{"compound": "PdAsS", "space_group": "P213", "method": "r2SCAN meta-GGA", "net spin moment [μB/atom]": 0.00}
{"compound": "Tm2MoO6", "space_group": "C2/c", "method": "HSE06 hybrid DFT", "remark": "4f moments left out", "net spin moment [μB/atom]": 0.00}
{"compound": "vacancy-ordered double perovskite rubidium hexachlorostannate(IV)", "method": "r2SCAN meta-GGA", "net spin moment [μB/atom]": 0.00}
{"compound": "Mo3Si4", "space_group": "I-43d", "method": "r2SCAN meta-GGA", "net spin moment [μB/atom]": 0.00}
{"compound": "Ca2BiF", "space_group": "Cmcm", "method": "r2SCAN meta-GGA", "net spin moment [μB/atom]": 0.00}
{"compound": "CdMnSnO4", "space_group": "Imma", "method": "r²SCAN+U", "net spin moment [μB/atom]": 0.00}
{"compound": "Ag2TiTeO6", "space_group": "R3", "method": "r²SCAN+rVV10", "net spin moment [μB/atom]": 0.00}
{"compound": "La3Ti2N6", "space_group": "I4/mmm", "method": "r2SCAN meta-GGA", "net spin moment [μB/atom]": 0.00}
{"compound": "LuZnGaO4", "space_group": "P21/m", "method": "r2SCAN meta-GGA", "net spin moment [μB/atom]": 0.00}
{"compound": "SiSb", "space_group": "C2/m", "method": "r²SCAN+D4", "net spin moment [μB/atom]": 0.00}
{"compound": "CuIn4", "space_group": "Im-3m", "method": "r²SCAN+rVV10", "net spin moment [μB/atom]": 0.00}
{"compound": "GdMgIn", "space_group": "P-62m", "method": "r2SCAN meta-GGA", "remark": "the magnetic order is undecided", "net spin moment [μB/atom]": 0.00}
{"compound": "CuAsSe", "space_group": "Pmn21", "method": "r2SCAN meta-GGA", "net spin moment [μB/atom]": 0.00}
{"compound": "CaTcO3", "space_group": "Pnma", "method": "r2SCAN meta-GGA", "net spin moment [μB/atom]": 0.00}
{"compound": "Ba2TeI2", "space_group": "R-3m", "method": "HSE06+D3", "net spin moment [μB/atom]": 0.00}
{"compound": "Ba4InTaO8", "space_group": "Cmmm", "method": "r2SCAN meta-GGA", "net spin moment [μB/atom]": 0.00}